First-principles data

We ran DFT-r2SCAN on In2Ni4O12RhRu (R3) and found that its formation enthalpy is -1.22 eV per atom. We ran DFT-r2SCAN on Cs6Ga4PtS10 (Immm) and found that its formation enthalpy is -1.20 eV per atom. We ran DFT-r2SCAN on KP4Pa2Sc (R-3m) and found that its formation enthalpy is -1.16 eV per atom. We ran r²SCAN+rVV10 on SSeTi (Pmn21) and found that its formation enthalpy is -1.41 eV per atom. We ran DFT-r2SCAN on OTi2 (Pnnm) (NSP calculation) and found that its formation enthalpy is -1.98 eV per atom. When GaGePt2Se8 (C2/m) is calculated with r²SCAN+D4, the formation enthalpy is -0.40 eV per atom. When Cu29S4 (P4mm) is calculated with r²SCAN+rVV10, the formation enthalpy is -0.05 eV per atom. We ran DFT-r2SCAN on Co2FeNi2 (Cmmm) and found that its formation enthalpy is -0.07 eV per atom. When O7P2V (P21) is calculated with r²SCAN+U, the formation enthalpy is -2.46 eV per atom. We ran r²SCAN+rVV10 on PdS3Th (Pnma) and found that its formation enthalpy is -1.57 eV per atom. We ran DFT-r2SCAN on ErMo15C8 (P1) and found that its formation enthalpy is -0.14 eV per atom. When PdSe3Sr4 (Cmcm) is calculated with r²SCAN+rVV10, the formation enthalpy is -1.91 eV per atom. We ran r²SCAN+rVV10 on AlPoI (Pnma) and found that its formation enthalpy is -0.51 eV per atom. When RaCa7W8O32 (P-4) is calculated with r²SCANh, the formation enthalpy is -2.83 eV per atom. When BaN6PaW2 (P4/mmm) is calculated with r²SCAN+rVV10, the formation enthalpy is -1.19 eV per atom. When TlZnZr (P63/mmc) is calculated with DFT-r2SCAN, the formation enthalpy is -0.13 eV per atom.